1. monoclinic HfO2 (P21/c), Si on Hf's site next to Sr on Hf's site, charge -1, spin 1/2, about C1 symmetry, nucleus: Hf with 7 O at 2.01 to 2.33 Å, 2.1 Å from the atom with the most spin: HSE06 hybrid DFT (remark: this charge is never the stable one) atomic spin population (Voronoi partitioning) -0.002 electrons, d contribution to the site's PAW-sphere spin magnetisation -0.002 electrons
2. 4H-silicon carbide, Pt interstitial, 4H polytype, charge +1, spin 1/2, about C1 symmetry, nucleus: Si with 3 C at 1.79 to 2.03 Å and 1 Pt at 2.14 Å, 2.95 Å from the atom with the most spin: DD-PBE0 on HSE06 geometries atomic spin population (Voronoi partitioning) 0.011 electrons
3. A-lanthana, substitutional Co on the La site, charge +3, spin 5/2, about Cs symmetry, nucleus: La with 7 O at 2.32 to 2.75 Å, 3.4 Å from the atom with the most spin, mean of 2 alike: PBEsol on HSE06 geometries (remark: a lower, rearranged state exists; not a gapped ground state in this method) atomic spin population (Voronoi partitioning) 0.006 electrons